DFT results

GFN1-xTB (tight binding) predicts that a neutral titanium vacancy in titanium monoselenide (TiSe) [Pnma] (32-atom cell) (remark: doubtful: it relaxed to a cell whose proportions differ from the given one's by over 8%) has a D(E) averaged from about 0.4 eV below to about 0.4 eV above E<sub>F</sub> of 3.074 states/eV per atom.
DFT (r2SCAN) predicts that a neutral yttrium vacancy in MgYAg [P31m] (27-atom cell) has a D(E) averaged from about 0.4 eV below to about 0.4 eV above E<sub>F</sub> of 0.783 states/eV per atom.
DFT (LDA) predicts that ordered Ta<sub>0.8</sub>Nb<sub>0.2</sub>C [I4/mmm] has a D(E) averaged from about 0.4 eV below to about 0.4 eV above E<sub>F</sub> of 0.331 states/eV per atom.
r2SCAN+rVV10 predicts that an arsenic-for-germanium substitution in Si<sub>4</sub>GeC<sub>3</sub> [P-43m] (1 in 4) has a D(E) averaged from about 0.4 eV below to about 0.4 eV above E<sub>F</sub> of 0.041 states/eV per atom.
DFT-PBEsol gives an aluminum-for-cobalt substitution in HfCoNiSi<sub>2</sub> [C2/m] (1 in 6) a D(E) averaged from about 0.4 eV below to about 0.4 eV above E<sub>F</sub> of 0.547 states/eV per atom.
DFT-PBE gives a hafnium-for-vanadium substitution in tetragonal rutile vanadium dioxide (1 in 8) a D(E) averaged from about 0.4 eV below to about 0.4 eV above E<sub>F</sub> of 0.458 states/eV per atom, a spin polarisation of the electronic states near the Fermi level of 87.79 %, a total spin magnetic moment of the cell of 7 μB and a largest atomic spin magnetic moment of 0.921 μB.
DFT-PBEsol gives ordered K<sub>0.5</sub>Na<sub>0.5</sub>MnFeAs<sub>2</sub> [Cmm2] a D(E) averaged from about 0.4 eV below to about 0.4 eV above E<sub>F</sub> of 0.658 states/eV per atom, a spin polarisation of the electronic states near the Fermi level of -31.29 %, a largest atomic spin magnetic moment of 1.696 μB and a mixing energy relative to KMnFeAs<sub>2</sub> and NaMnFeAs<sub>2</sub> in the Cmme structure of 9.288 meV atom⁻¹.
LAK gives IrPt [Pmmn] a D(E) averaged from about 0.4 eV below to about 0.4 eV above E<sub>F</sub> of 1.173 states/eV per atom.